DFT results

| Formula | Symmetry | Theory | Result |
|---|---|---|---|
| MnGaGe | P4/nmm | r2SCAN | unscreened plasma energy of free electrons 4.60 eV; least unscreened plasma energy over polarisations 4.55 eV; lowest plasmon 15.89 eV; sunlight absorbed by an opaque piece 43 %; daylight through a 10 nm film 23 %; width of hyperbolic range 0.00 eV |
| Ge6Os7Tm4 | Im-3m, no. 229 | r2SCAN | unscreened plasma energy of free electrons 2.61 eV; lowest plasmon 20.53 eV; sunlight absorbed by an opaque piece 50 %; daylight through a 10 nm film 28 %; mean interband ε2 from 800 to 2500 nm 24 |
| Co3Zn5 | Cmmm, no. 65 | r2SCAN | unscreened plasma energy of free electrons 6.25 eV; least unscreened plasma energy over polarisations 6.08 eV; lowest plasmon 14.15 eV; sunlight absorbed by an opaque piece 39 %; daylight through a 10 nm film 30 %; width of hyperbolic range 0.00 eV |
| Pt7ZnBi2P2 | I4/mmm | r2SCAN | unscreened plasma energy of free electrons 4.39 eV; least unscreened plasma energy over polarisations 3.16 eV; lowest plasmon 16.30 eV; plasmonic quality −ε1/ε2 at 633 nm 0.33; sunlight absorbed by an opaque piece 35 %; daylight through a 10 nm film 17 % |
| La6SSe5 | C2/m, no. 12 | r²SCAN+rVV10 | unscreened plasma energy of free electrons 4.26 eV; least unscreened plasma energy over polarisations 3.92 eV; lowest plasmon 11.50 eV; plasmonic quality −ε1/ε2 at 633 nm 0.75; sunlight absorbed by an opaque piece 42 %; daylight through a 10 nm film 73 % |
| Sb3Si3Y10 | P-62m, no. 189 | r2SCAN | unscreened plasma energy of free electrons 2.31 eV; least unscreened plasma energy over polarisations 2.16 eV; lowest plasmon 14.39 eV; sunlight absorbed by an opaque piece 55 %; daylight through a 10 nm film 35 %; width of hyperbolic range 0.00 eV |
| Ag3Bi | P63/mmc, no. 194 | r2SCAN | unscreened plasma energy of free electrons 5.24 eV; least unscreened plasma energy over polarisations 5.14 eV; lowest plasmon 10.53 eV; plasmonic quality −ε1/ε2 at 633 nm 0.52; sunlight absorbed by an opaque piece 31 %; daylight through a 10 nm film 26 % |
| Mg3HfZr3 | P63/m | r2SCAN | unscreened plasma energy of free electrons 2.02 eV; least unscreened plasma energy over polarisations 1.68 eV; lowest plasmon 14.07 eV; sunlight absorbed by an opaque piece 40 %; daylight through a 10 nm film 19 %; width of hyperbolic range 0.00 eV |
| Ti2NbC | C2/m | r2SCAN | unscreened plasma energy of free electrons 4.25 eV; least unscreened plasma energy over polarisations 2.84 eV; lowest plasmon 13.75 eV; sunlight absorbed by an opaque piece 42 %; daylight through a 10 nm film 23 %; width of hyperbolic range 0.00 eV |
| Sb3Sr4 | I-43d, no. 220 | r²SCAN+rVV10 | unscreened plasma energy of free electrons 1.69 eV; lowest plasmon 12.29 eV; sunlight absorbed by an opaque piece 70 %; daylight through a 10 nm film 62 %; mean interband ε2 from 800 to 2500 nm 7.2 |
| Ca3Mg2Zn9 | Immm, no. 71 | r2SCAN | unscreened plasma energy of free electrons 4.43 eV; least unscreened plasma energy over polarisations 4.14 eV; lowest plasmon 11.48 eV; plasmonic quality −ε1/ε2 at 633 nm 0.72; sunlight absorbed by an opaque piece 29 %; daylight through a 10 nm film 22 % |
| AsGaMg2 | Cm, no. 8 | r2SCAN | unscreened plasma energy of free electrons 2.22 eV; least unscreened plasma energy over polarisations 1.29 eV; lowest plasmon 14.12 eV; sunlight absorbed by an opaque piece 59 %; daylight through a 10 nm film 33 %; width of hyperbolic range 0.07 eV |
| InMg8Zn2 | Immm, no. 71 | r2SCAN | unscreened plasma energy of free electrons 5.92 eV; least unscreened plasma energy over polarisations 5.74 eV; lowest plasmon 11.29 eV; plasmonic quality −ε1/ε2 at 633 nm 1.2; sunlight absorbed by an opaque piece 21 %; daylight through a 10 nm film 14 % |
| B3C4Sc4 | Cmmm, no. 65 | r2SCAN | unscreened plasma energy of free electrons 3.54 eV; least unscreened plasma energy over polarisations 2.47 eV; lowest plasmon 12.09 eV; sunlight absorbed by an opaque piece 58 %; daylight through a 10 nm film 43 %; width of hyperbolic range 0.00 eV |
| NiPdPtAl | Pmmm | r2SCAN | unscreened plasma energy of free electrons 4.57 eV; least unscreened plasma energy over polarisations 4.15 eV; lowest plasmon 17.91 eV; plasmonic quality −ε1/ε2 at 633 nm 0.24; sunlight absorbed by an opaque piece 37 %; daylight through a 10 nm film 17 % |
| CuTa3 | Cmmm, no. 65 | r2SCAN | unscreened plasma energy of free electrons 5.85 eV; least unscreened plasma energy over polarisations 4.86 eV; lowest plasmon 20.92 eV; plasmonic quality −ε1/ε2 at 633 nm 0.70; sunlight absorbed by an opaque piece 33 %; daylight through a 10 nm film 30 % |